Compound, Symmetry, System, Functional, Specific surface energy [J/m²], experiment
gallium (Ga), Cmcm, "(110) surface, 13.1 Å thick layer", MACE-MPA-0 (machine-learned potential), 0.44, Ga (Cmce): mean surface energy 0.77 J/m² (293 K)
Np1 Pt1 (010) surface, Cmcm, 15.4 Å thick layer, DFT (LDA), 1.40, -